Calculated properties

crystal	symmetry	functional	mixing enthalpy with respect to Cm Ga₂Al₂NP₃ and Cm Ga₂Al₂NAs₃ [meV/atom]
Ga2Al2NAsP2	Cm	GFN1-xTB (tight binding)	-24.79